According to LAK with a full core hole on r2SCAN geometries, an O atom (neighbours Ga at 2.01 Å (which has 5 O), In at 2.14 Å (5 O), In at 2.15 Å (6 O), In at 2.37 Å (6 O)) in amorphous indium gallium oxide with an atomic In:Ga ratio of 2:1 (quenched sample no. 4, free of defects, convolved with a 1 eV broadening function, energies calibrated on the observed peak of ZnO) (remark: such values missed their lab check; a learned potential made the glass) has an onset energy of the oxygen K-edge NEXAFS spectrum at the 0.25 Mb level of 531.84 eV, an intensity-weighted mean energy of the O K-edge absorption (528–548 eV) of 538.59 eV, an O K-edge NEXAFS peak position (1st of 3) of 533.3 eV, an absorption peak position E_peak at the O K edge (peak 2 of 3) of 537.4 eV and an energy position of peak 3 of 3 in the O K-edge absorption spectrum of 540.5 eV. According to LAK with a full core hole on r2SCAN geometries, an O atom (neighbours Ga at 1.84 Å (which has 4 O), Ga at 1.86 Å (5 O), Ga at 2.04 Å (5 O)) in Ga2O3 (amorphous) (quenched sample no. 5, free of defects, convolved with a 1 eV broadening function, energies calibrated on the observed peak of ZnO) (remark: such values missed their lab check; a learned potential made the glass) has an onset energy of the oxygen K-edge NEXAFS spectrum at the 0.25 Mb level of 532.62 eV, an intensity-weighted mean energy of the O K-edge absorption (528–548 eV) of 538.73 eV, an O K-edge NEXAFS peak position (1st of 3) of 534.5 eV, an absorption peak position E_peak at the O K edge (peak 2 of 3) of 537.9 eV and an energy position of peak 3 of 3 in the O K-edge absorption spectrum of 540.5 eV. At the r2SCAN with a full core hole level, an O atom (neighbours Ga at 1.89 Å (which has 4 O), Ga at 1.94 Å (5 O), Zn at 1.99 Å (3 O), Zn at 2.18 Å (4 O); 2.5 Å from the defect) at an O vacancy (charge 0; the missing O was bonded to 1 Ga and 3 Zn; nearest metals Zn at 1.5 Å, Ga at 1.7 Å, Zn at 1.8 Å, Zn at 2.5 Å and Ga at 3.3 Å) in amorphous gallium zinc oxide with an atomic Ga:Zn ratio of 1:1 (broadening of 1 eV, energy axis shifted so the ZnO peak matches experiment) (remark: such values missed their lab check; a learned potential made the glass) shows an onset energy of the oxygen K-edge NEXAFS spectrum at the 0.25 Mb level of 532.78 eV, an intensity-weighted mean energy of the O K-edge absorption (528–548 eV) of 539.00 eV, an O K-edge NEXAFS peak position (1st of 3) of 534.4 eV, an absorption peak position E_peak at the O K edge (peak 2 of 3) of 538.5 eV and an energy position of peak 3 of 3 in the O K-edge absorption spectrum of 544.4 eV. According to r2SCAN with half a core hole, the mean spectrum of 64 random O atoms in amorphous gallium zinc oxide with an atomic Ga:Zn ratio of 2:1 (no defects, spectrum broadened by 1 eV and calibrated in energy to the experimental ZnO peak) (remark: such values missed their lab check; a learned potential made the glass) has an onset energy of the oxygen K-edge NEXAFS spectrum at the 0.25 Mb level of 532.71 eV, an intensity-weighted mean energy of the O K-edge absorption (528–548 eV) of 539.22 eV and a photon energy hν of the single maximum in the O K-edge photoabsorption cross-section of 537.8 eV. According to r2SCAN with half a core hole, an O atom (neighbours Ga at 1.86 Å (which has 4 O), Ga at 1.86 Å (4 O), Ga at 1.95 Å (5 O)) in amorphous gallium zinc oxide with an atomic Ga:Zn ratio of 5:1 (defect-free quenched model 4 in its rearranged, lower-energy state, convolved with a 1 eV broadening function, energy axis calibrated on the observed ZnO peak) (remark: such values missed their lab check; a learned potential made the glass) has an onset energy of the oxygen K-edge NEXAFS spectrum at the 0.25 Mb level of 532.91 eV, an intensity-weighted mean energy of the O K-edge absorption (528–548 eV) of 539.37 eV, an O K-edge NEXAFS peak position (1st of 4) of 534.8 eV, an absorption peak position E_peak at the O K edge (peak 2 of 4) of 537.3 eV, an energy position of peak 3 of 4 in the O K-edge absorption spectrum of 539.5 eV and an O K-edge NEXAFS peak position (4th of 4) of 545.4 eV. At the r2SCAN with a full core hole level, an O atom (neighbours Ga at 1.80 Å (which has 4 O), Ga at 1.97 Å (5 O), Zn at 2.03 Å (4 O), Zn at 2.49 Å (5 O); 2.17 Å from the defect) at an O vacancy (charge +2; the missing O was bonded to 2 Ga and 2 Zn; nearest metals Ga at 2.1 Å, Zn at 2.2 Å, Zn at 2.5 Å, Ga at 2.6 Å and Ga at 3.4 Å) in amorphous In-Ga-Zn oxide (In:Ga:Zn = 1:2:1) (1 eV broadening, energy scale calibrated to ZnO's measured peak) (remark: such values missed their lab check; a learned potential made the glass) shows an onset energy of the oxygen K-edge NEXAFS spectrum at the 0.25 Mb level of 532.01 eV, an intensity-weighted mean energy of the O K-edge absorption (528–548 eV) of 538.69 eV, an O K-edge NEXAFS peak position (1st of 3) of 534.9 eV, an absorption peak position E_peak at the O K edge (peak 2 of 3) of 539.1 eV and an energy position of peak 3 of 3 in the O K-edge absorption spectrum of 544.0 eV. According to r2SCAN with half a core hole, an O atom (neighbours Zn at 1.93 Å (which has 4 O), Zn at 1.97 Å (4 O), In at 2.11 Å (6 O), Zn at 2.11 Å (4 O)) in amorphous indium zinc oxide with an atomic In:Zn ratio of 1:1 (quenched sample no. 5, free of defects, convolved with a 1 eV broadening function, energies calibrated on the observed peak of ZnO) (remark: such values missed their lab check; a learned potential made the glass) has an onset energy of the oxygen K-edge NEXAFS spectrum at the 0.25 Mb level of 532.02 eV, an intensity-weighted mean energy of the O K-edge absorption (528–548 eV) of 538.64 eV, an O K-edge NEXAFS peak position (1st of 2) of 536.6 eV and an absorption peak position E_peak at the O K edge (peak 2 of 2) of 538.3 eV. At the r2SCAN with half a core hole level, an O atom (neighbours Zn at 1.98 Å (which has 4 O), Zn at 2.05 Å (4 O), Zn at 2.05 Å (4 O), In at 2.22 Å (5 O); 2.46 Å from the defect) at an O vacancy (charge +2; the missing O was bonded to 1 In and 3 Zn; nearest metals Zn at 2.2 Å, In at 2.3 Å, Zn at 2.3 Å, Zn at 2.5 Å and Zn at 3.3 Å) in amorphous indium zinc oxide with an atomic In:Zn ratio of 1:5 (broadening of 1 eV, energy axis shifted so the ZnO peak matches experiment) (remark: such values missed their lab check; a learned potential made the glass) shows an onset energy of the oxygen K-edge NEXAFS spectrum at the 0.25 Mb level of 531.54 eV, an intensity-weighted mean energy of the O K-edge absorption (528–548 eV) of 538.31 eV and a photon energy hν of the single maximum in the O K-edge photoabsorption cross-section of 535.5 eV. According to LAK with a full core hole on r2SCAN geometries, an O atom (neighbours Ga at 1.88 Å (which has 4 O), Ga at 2.01 Å (4 O), Zn at 2.07 Å (4 O), In at 2.24 Å (5 O); 2.52 Å from the defect) at an O vacancy (charge +2; the missing O was bonded to 2 Ga and 1 Zn; nearest metals Ga at 1.8 Å, Zn at 1.9 Å, Ga at 2.7 Å, Ga at 2.7 Å and Ga at 3.4 Å) in amorphous 2:1:1 indium-gallium-zinc oxide (broadening of 1 eV, energy axis shifted so the ZnO peak matches experiment) (remark: such values missed their lab check; a learned potential made the glass) has an onset energy of the oxygen K-edge NEXAFS spectrum at the 0.25 Mb level of 532.72 eV, an intensity-weighted mean energy of the O K-edge absorption (528–548 eV) of 538.18 eV, an O K-edge NEXAFS peak position (1st of 2) of 534.9 eV and an absorption peak position E_peak at the O K edge (peak 2 of 2) of 537.1 eV. At the r2SCAN with half a core hole level, an O atom (neighbours Zn at 1.93 Å (which has 4 O), Zn at 1.96 Å (5 O), Zn at 1.99 Å (4 O), Zn at 2.06 Å (4 O)) in amorphous 2:1:3 indium-gallium-zinc oxide (quenched sample no. 5, free of defects, convolved with a 1 eV broadening function, energies calibrated on the observed peak of ZnO) (remark: such values missed their lab check; a learned potential made the glass) shows an onset energy of the oxygen K-edge NEXAFS spectrum at the 0.25 Mb level of 532.33 eV, an intensity-weighted mean energy of the O K-edge absorption (528–548 eV) of 538.66 eV, an O K-edge NEXAFS peak position (1st of 2) of 536.8 eV and an absorption peak position E_peak at the O K edge (peak 2 of 2) of 543.9 eV. At the LAK with a full core hole on r2SCAN geometries level, an O atom (neighbours In at 2.09 Å (which has 5 O), In at 2.14 Å (6 O), In at 2.20 Å (6 O), In at 2.31 Å (6 O)) in amorphous indium gallium oxide with an atomic In:Ga ratio of 3:1 (quenched sample no. 8, free of defects, convolved with a 1 eV broadening function, energies calibrated on the observed peak of ZnO) (remark: such values missed their lab check; a learned potential made the glass) shows an onset energy of the oxygen K-edge NEXAFS spectrum at the 0.25 Mb level of 531.72 eV, an intensity-weighted mean energy of the O K-edge absorption (528–548 eV) of 538.18 eV, an O K-edge NEXAFS peak position (1st of 2) of 533.5 eV and an absorption peak position E_peak at the O K edge (peak 2 of 2) of 539.1 eV. At the r2SCAN with half a core hole level, an O atom (neighbours Ga at 1.85 Å (which has 4 O), Zn at 1.90 Å (4 O), Ga at 1.93 Å (3 O); 3.07 Å from the defect) at an O vacancy (charge 0; the missing O was bonded to 1 Ga and 2 Zn; nearest metals Zn at 1.6 Å, Ga at 1.6 Å, Zn at 2.1 Å, Zn at 3.3 Å and Ga at 3.3 Å) in amorphous 1:1:2 indium-gallium-zinc oxide (broadening of 1 eV, energy axis shifted so the ZnO peak matches experiment) (remark: such values missed their lab check; a learned potential made the glass; includes a lasting rearrangement of the glass) shows an onset energy of the oxygen K-edge NEXAFS spectrum at the 0.25 Mb level of 531.88 eV, an intensity-weighted mean energy of the O K-edge absorption (528–548 eV) of 538.95 eV, an O K-edge NEXAFS peak position (1st of 3) of 536.2 eV, an absorption peak position E_peak at the O K edge (peak 2 of 3) of 539.5 eV and an energy position of peak 3 of 3 in the O K-edge absorption spectrum of 545.5 eV. At the r2SCAN with half a core hole level, an O atom (neighbours Zn at 1.84 Å (which has 4 O), Zn at 1.87 Å (5 O), Zn at 1.93 Å (5 O)) in amorphous 1:3:6 indium-gallium-zinc oxide (quenched sample no. 8, free of defects, convolved with a 1 eV broadening function, energies calibrated on the observed peak of ZnO) (remark: such values missed their lab check; a learned potential made the glass) shows an onset energy of the oxygen K-edge NEXAFS spectrum at the 0.25 Mb level of 531.62 eV, an intensity-weighted mean energy of the O K-edge absorption (528–548 eV) of 538.93 eV, an O K-edge NEXAFS peak position (1st of 3) of 535.0 eV, an absorption peak position E_peak at the O K edge (peak 2 of 3) of 541.0 eV and an energy position of peak 3 of 3 in the O K-edge absorption spectrum of 543.5 eV. According to r2SCAN with a full core hole, an O atom (neighbours Ga at 1.84 Å (which has 4 O), In at 2.04 Å (6 O), In at 2.28 Å (6 O)) in amorphous 3:2:1 indium-gallium-zinc oxide (quenched sample no. 1, free of defects, convolved with a 1 eV broadening function, energies calibrated on the observed peak of ZnO) (remark: such values missed their lab check; a learned potential made the glass) has an onset energy of the oxygen K-edge NEXAFS spectrum at the 0.25 Mb level of 531.70 eV, an intensity-weighted mean energy of the O K-edge absorption (528–548 eV) of 538.19 eV, an O K-edge NEXAFS peak position (1st of 2) of 534.3 eV and an absorption peak position E_peak at the O K edge (peak 2 of 2) of 537.9 eV. According to r2SCAN with half a core hole, an O atom (neighbours In at 2.08 Å (which has 5 O), In at 2.12 Å (6 O), In at 2.18 Å (6 O)) in amorphous indium zinc oxide with an atomic In:Zn ratio of 2:1 (quenched sample no. 8, free of defects, convolved with a 1 eV broadening function, energies calibrated on the observed peak of ZnO) (remark: such values missed their lab check; a learned potential made the glass) has an onset energy of the oxygen K-edge NEXAFS spectrum at the 0.25 Mb level of 531.05 eV, an intensity-weighted mean energy of the O K-edge absorption (528–548 eV) of 538.24 eV, an O K-edge NEXAFS peak position (1st of 3) of 533.6 eV, an absorption peak position E_peak at the O K edge (peak 2 of 3) of 538.0 eV and an energy position of peak 3 of 3 in the O K-edge absorption spectrum of 539.8 eV. At the r2SCAN with half a core hole level, an O atom (neighbours Ga at 1.84 Å (which has 5 O), Ga at 1.96 Å (5 O), Ga at 1.98 Å (5 O), Ga at 2.21 Å (5 O)) in amorphous indium gallium oxide with an atomic In:Ga ratio of 1:5 (quenched sample no. 8, free of defects, convolved with a 1 eV broadening function, energies calibrated on the observed peak of ZnO) (remark: such values missed their lab check; a learned potential made the glass) shows an onset energy of the oxygen K-edge NEXAFS spectrum at the 0.25 Mb level of 532.87 eV, an intensity-weighted mean energy of the O K-edge absorption (528–548 eV) of 539.76 eV, an O K-edge NEXAFS peak position (1st of 3) of 534.9 eV, an absorption peak position E_peak at the O K edge (peak 2 of 3) of 539.7 eV and an energy position of peak 3 of 3 in the O K-edge absorption spectrum of 541.5 eV.